First-principles data

Crystal & Space group & System & Functional & Remark & Result \\
\hline
HF2⁻-mediated W–O bond scission in the WO3 model cluster WO2(OH)-OWO2OH in water & - & 4 further explicit waters, etchant at 1 mol/L, a path on which the metal first binds the new group & ωB97M-V/SMD//B3LYP-D4 & this method missed its lab check; includes the metal's uptake of water; the metal may hold too few waters; forms with a further bridge, which can be much lower, were left out & electronic energy of the pre-reaction complex with respect to the separated reactants -146.8 kJ/mol; ΔEel(separated reactants → TS1, W–F formation + H transfer) -131.1 kJ/mol; electronic energy change from the separated reactants to the first intermediate (metal bearing a new group other than water, bond still intact) -177.8 kJ/mol; electronic energy of TS2 (W–F bond formation) relative to separated reactants -136.9 kJ/mol; relative electronic energy of intermediate 2 with the bond uncleaved and a new ligand other than water at the metal center (separated reactants = 0) -200.3 kJ/mol; electronic energy of the third transition state (hydrogen transfer) with respect to the separated reactants -130.0 kJ/mol \\
rock-salt MgO with 8 Be for Mg in 16 formula units & - & lowest arrangement found, stress-free & DFT-PBEsol & not checked against measurements; the rock-salt cell is probably only metastable; the rock-salt cell is far from its ideal form & energy with respect to 0.5 rock-salt MgO + 0.5 wurtzite BeO 282.0 meV per formula unit \\
an O vacancy near the interface of SiO2 on 4H-SiC(1-100) & - & 4.4 Å into the amorphous SiO2 from interface 1, at a site bonded to 2 Si & DFT-HSE06 & one site in one model; a metastable level; this method missed its lab check; includes rebonding & ΔQ (+1/0) 11.6 amu^½ Å \\
HfZrO4 & Pc & H_i–Ga_Hf, polar orthorhombic phase, Hf and Zr in alternate (001) planes, charge +1, spin 1/2, about C1 symmetry, nucleus: H with 1 O at 0.98 Å and 1 Zr at 2.42 Å, part of the defect, 3.43 Å from the atom with the most spin & DD-PBE0 on HSE06 geometries & a lower, rearranged state exists & ¹H Fermi contact coupling 0.09 MHz; T(¹H) (A∥ = A_iso + 2T) 1.59 MHz; Voronoi spin population of the atom 0.001 electrons \\
α-cristobalite SiO2(101) with 4.9 single silanols per nm² & - & O atom (in FeHO; bonded to H and Fe; accepting an H bond from O) of the adsorbed product of the step O-Fe(C5H5)* + H2O → O-Fe(OH)* + CpH (earlier: FeCp2 binds at O-H and loses Cp as CpH), coverage 0.61 per nm² & r2SCAN ΔSCF on r2SCAN+rVV10 geometries & its lab check passed, but had no case like this; the product may have lower forms & BE(O 1s) relative to E_vac of the surface prior to adsorption (single-line experimental calibration) 537.11 eV; O 1s binding energy shift relative to the substrate peak -0.86 eV; initial-state O 1s chemical shift referenced to the substrate signal -0.87 eV; final-state (screening) contribution to the O 1s binding energy shift from the substrate line 0.01 eV \\
otherwise bare GaN(10-10) & - & reaction C2H5* + H* → C2H6(g) (recombinative desorption) at two top atoms that face each other across a trough (Ga-C2H5 and N-H), 1.32 nm² cell & transition-state theory on ωB97M-V//r2SCAN+rVV10 & r2SCAN+rVV10 missed its lab check on barriers & log10 of the rate constant in s⁻¹ from the start of the path at 700 °C 4.8; log10 of the rate constant in s⁻¹ from the start of the path at 900 °C 6.2; log10 of the rate constant in s⁻¹ from the start of the path at 1100 °C 7.2 \\
amorphous In-Ga-O with In:Ga = 3:1 & - & O atom (bonded to 3 In and 1 Ga; 3.41 Å from the defect) at an O vacancy holding one H (charge +1; as H on metal; the missing O was bonded to 3 In and 1 Ga; nearest metals Ga at 2.0 Å, In at 2.1 Å, In at 2.2 Å, In at 2.4 Å and In at 3.6 Å) & DFT-r2SCAN & not checked against measurements; a learned potential made the glass; without the cell's charged background, about 0.2 eV higher per unit of positive charge; with the core hole its sign may differ & initial-state O 1s binding energy relative to the average for oxygen in the defect-free film 0.40 eV; initial-state chemical shift of the O 1s XPS binding energy from the same atom's defect-free value 0.03 eV \\
CH2CCHNCH2* dissociating to CH2CCHNCH* + H* on Al/Cu-terminated θ-CuAl2(101) & - & - & harmonic transition-state theory on optB88-vdW//rev-vdW-DF2 & the same calculation in rev-vdW-DF2 missed its lab check on barriers & log₁₀ of the forward rate constant kf (s⁻¹) at 200 °C 2.6; log₁₀ of the forward rate constant kf (s⁻¹) at 300 °C 4.5; log₁₀ of the forward rate constant kf (s⁻¹) at 400 °C 5.8; log10 of the site-normalized backward rate constant in s⁻¹ at unit coverages, 300 °C 8.5; common logarithm of the reaction probability per molecule striking the surface from the gas at 300 °C 0.0 \\
tetragonal SrTiO3 & - & Os_Ti, net spin 2 μB at charge 0 and 1 μB at charge -1 & DD-r2SCAN & depends on the cell's size; may include a distortion of the host itself & ΔQ (0/-1) 1.49 amu^½ Å; maximum atomic displacement between charge states 0 and -1 0.07 Å \\
SOCl2 on Ir(111) precovered with 0.25 ML O in fcc sites, (2×2) cell & - & coverage 0.98 per nm², intact & r2SCAN+rVV10 & at best metastable, as a reacted form is lower in r2SCAN+rVV10 & distortion energy of the surface on adsorption 0.29 eV; E_def(adsorbate) 0.03 eV; interaction energy between the deformed adsorbate and the deformed surface -1.73 eV; nonlocal vdW term of the adsorption energy -0.52 eV; zero-point energy change upon adsorption (ΔZPE) 0.04 eV; ω_max of the adsorbate (harmonic) 1250 cm^-1 \\
Ni & Fm-3m & free-standing 1 nm diameter [100] nanowire, 26 atoms per repeat & r2SCAN on rescaled PBEsol geometries & a lower magnetic state may have been missed & maximum magnetic moment per atomic site 0.94 μ_B; lowest signed atom-resolved magnetic moment (positive along the largest moment) 0.72 μ_B; sum of local magnetic moments per 26-atom cell 21.12 μ_B \\
amorphous In-Ga-O with In:Ga = 1:2 & - & Ga atom (bonded to 5 O; 3.11 Å from the defect) at interstitial H (charge -1; as H on metal; nearest metals Ga at 1.5 Å, Ga at 1.9 Å, Ga at 2.8 Å, In at 3.0 Å and Ga at 3.1 Å) & LAK on r2SCAN geometries & such values missed their lab check; a learned potential made the glass; usually not the lowest form at this charge & nuclear quadrupole coupling constant C_Q of ⁷¹Ga -18.5 MHz \\
BN & F-43m & Cl_N, neutral, 1e20 defects/cm³ & HSE06 (partly with r2SCAN force constants) + T-matrix and Boltzmann transport & the same calculation in r2SCAN missed its lab check; from a small supercell, whose images affect the defect strongly & lattice thermal conductivity κL at 300 K in the mass-only approximation for defect scattering 539 W/mK; LTC at 300 K with the defect modelled solely by changes in interatomic force constants 476 W/mK \\
rutile SnO2 & - & Os_Sn, net spin 0 μB at charge +2 and 1 μB at charge +1, in a metastable form at charge +1 & DFT-r2SCAN & such barriers missed their lab check, and real ones can be far lower & classical activation energy for electron capture at charge +2, from the CC diagram 0.12 eV; electron capture barrier from Marcus theory (initial charge state +2) 0.12 eV; classical hole capture barrier at charge +1 from the configuration coordinate diagram 0.01 eV; Marcus hole-capture barrier, q = +1 0.01 eV \\
insertion reaction Ta(CH3)3Cl2 + SiCl2 → Ta(SiCl3)(CH3)3Cl in the gas phase & - & - & r2SCAN-D4//ωB97X-D3(BJ) & the same calculation in ωB97M-V missed its lab check on transition metals' reaction enthalpies & 298 K reaction enthalpy -86.1 kJ/mol \\
bare Mo(110) & - & band of the Al-C stretch of CH3 bonded to Al (one mode per cell) at the reacting site after the step AlHMe2 → AlMe2* + H*, 1.1 nm² cell & r2SCAN+rVV10 & such values missed their lab check in r2SCAN+rVV10; the product may have lower forms & harm. freq. 651 cm^-1; harmonic frequency with H replaced by D 608 cm^-1 \\
WSi2 & I4/mmm & Zr in solid solution, rich limits set by the pure elements or spontaneous vacancies, ignoring other compounds & optB86b-vdW on r2SCAN geometries & the same calculation in r2SCAN missed its lab check; may not be converged with the cell's size; this route is in doubt & equilibrium activation energy Q for diffusion via W vacancies in the W-rich limit, measured from its lowest-energy site 9.38 eV; activation energy for W-vacancy-mediated diffusion at equilibrium under Si-rich conditions, referenced to the most stable site 8.46 eV \\
a-InGaZnO (In:Ga:Zn = 1:3:6) & - & Zn atom (bonded to 4 O; 1.82 Å from the defect) at an O vacancy (charge +2; the missing O was bonded to 1 Ga and 2 Zn; nearest metals Zn at 1.8 Å, Ga at 2.4 Å, Zn at 2.5 Å, Zn at 2.7 Å and Ga at 2.8 Å) & HSE06 on r2SCAN geometries & such values missed their lab check; a learned potential made the glass; includes a lasting rearrangement of the glass & electric quadrupole interaction constant C_Q(⁶⁷Zn) -9.2 MHz \\
bare (1-102)-oriented α-Al2O3 substrate & - & ordered monolayer of the phosphonic acid C4H11O3P (R-PO(OH)2 → RPO3H* + H*, R = butyl, H* on a surface anion), 2.74 molecules per nm², 2 per cell & rev-vdW-DF2 & protons moved, so the layer isn't quite the equation's product & number of gauche dihedrals in the tail chains 0 per cell; mean number of adsorbate–substrate bonds 2 per molecule; average length of the bonds between the molecule's oxygen and surface aluminum 1.83 Å \\
clean (001) surface of germanium with 2×1 periodicity & - & reaction Si3H8(g) → Si3H7* + H* (dissociative adsorption) at neighbouring atoms of two dimers in one row (bare Ge and bare Ge), 2.56 nm² cell & HSE06-D3(BJ)//r2SCAN+rVV10 & not checked against measurements & adsorption energy of the reactant before it reacts (negative values mean binding) -1.09 eV; reaction energy relative to the separated reactants -2.01 eV \\
fluorinated bixbyite In2O3(111), with 10.1 F per nm² & - & recoil ejection of F from the surface, kick along the outward normal to the F atom, which has 1 F-In bond to the surface and is outermost, 1.78 nm² cell at 0 K & r2SCAN molecular dynamics & not checked against measurements & estimated outward kinetic energy Ek retained by the fluorine atom after ejection by a recoil of 4.362 eV 0.13 eV; estimated outward kinetic energy Ek retained by the fluorine atom after ejection by a recoil of 6.334 eV 2.08 eV \\
pristine TiN (100) facet & - & Cl atom (bonded to Ti of the surface) of the adsorbed product of the step TiCl4 → TiCl3* + Cl*, coverage 0.86 per nm² & r2SCAN on r2SCAN+rVV10 geometries & not fully relaxed in its magnetic state; the product may have lower forms & ground-state Bader charge of Cl -0.67 e; final-state Bader charge of Cl, including the core-hole charge 0.00 e; Bader electrons gained by the adsorbate upon core-hole creation (overestimates the charge transfer) 0.53 \\
Rh_4 on fully CH3-terminated Si(111) (one CH3 on each top Si atom) & - & - & r2SCAN+rVV10 & this method missed its lab check; reactions weren't searched for, so a lower one may exist & energy of the surface-bond-breaking configuration relative to the lowest-energy intact configuration 9.92 eV \\
monoclinic P21/c ZrO2 co-doped with Ba (6.25%) and Ta (12.5%) on the cation sublattice & - & stress-free, one quasi-random Zr26Ta4Ba2O64 cell & r2SCAN+rVV10 & - & mean static dielectric constant at fixed strain 22.8; minimum principal value of the static relative permittivity tensor at fixed strain 17.9; second-largest principal static permittivity at constant strain 24.6; largest principal static dielectric constant at fixed strain 26.1 \\